Computed values

compound, space group, system, functional, electronic DOS in a window of about ±0.2 eV centered on the Fermi energy [states/eV per atom]
Hf2B3C, Imm2, on the lattice of Y2B3C, PBEsol, 0.348
Na2WOCl5, I4mm, -, PBEsol, 0.366
Ti2Co3Al, R-3m, -, TPSS, 0.903
TiV2C, Cmcm, -, r²SCAN, 0.655